Calculated properties

[rSCAN] tetragonal BaCl₄Pb (101) surface (P4/mmm), 4.1 Å film: electron affinity = 3.69 eV
[PBEsol] beta-CN₂Sr (101̄0) surface, 3.4 Å film: electron affinity = 2.59 eV
[PBEsol+D3] monoclinic ordered CdS₀.₂Se₀.₄Te₀.₄ (010) surface (Cm), 6.6 Å film: electron affinity = 3.90 eV
[r²SCAN] trigonal GaHSiSr (112̄0) surface (P3m1), 8.3 Å film: electron affinity = 3.31 eV